[r²SCAN] Co substituting for Al at the coincidence interface of NiAl(110) with O-terminated α-quartz SiO2(0001), most stable site, one solute atom per 1.74 nm², matched at 15:8 surface cells, rotated by 30°, SiO2 strained by 2.9% and 0.8% (remark: an idealized interface, with no sites tried inside the SiO2; the partner has distorted): d_min(Co-Ni) at the Co solute = 2.30 Å, d_min(Co-Al) at the Co solute = 2.68 Å, q_Bader of the Co solute = 0.08 e, local magnetic moment of the Co solute from Hirshfeld analysis = 1.90 μ_B, Voronoi cell volume of the Co solute = 11.3 Å³